Calculated properties

[a mean-field microkinetic model on r2SCAN+rVV10//rev-vdW-DF2 (worse than guessing on published processes)] AB-type thermal ALD cycle (A = RuH2(PF3)4, B = SiH3N(CH3)2) for RuSi on the Ru/Si termination of CsCl-type RuSi(110), doses: 10 Pa for 2 s then 100 Pa for 10 s, with 5 s purges (remark: this model missed its lab check; growth from the precursor alone may be false; saturation is unsure, as dense layers rebuild the surface; no growth of RuSi, with solid C favoured; that may be false, as this functional puts deposition too far uphill; the precursor alone deposits more if its residues can form a compound): net Ru GPC at 400 °C = 0.0075 atoms/nm², net Si GPC at 400 °C = 0.011 atoms/nm²